First-principles data

- bare Ru(0001) versus α-cristobalite SiO2(101) with 4.9 OCH3 per nm², initial uptake of tricarbonyl(trimethylenemethane)ruthenium with no inhibitor, precursor at 10 Pa: transition-state theory on optB88-vdW//r²SCAN+rVV10 (no better than guessing on published processes) (remark: r2SCAN+rVV10 missed its lab check on sticking probabilities; first steps on ideal surfaces, not a film's selectivity; this approach missed its lab check on selectivity; uptake on Ru(0001) may be too high) log10 of the uptake rate on Ru(0001) over that on methoxylated cristobalite (150 °C) 18.1, log10 of the uptake rate on Ru(0001) over that on methoxylated cristobalite (250 °C) 15.4, log10 of the uptake rate on Ru(0001) over that on methoxylated cristobalite (350 °C) 13.6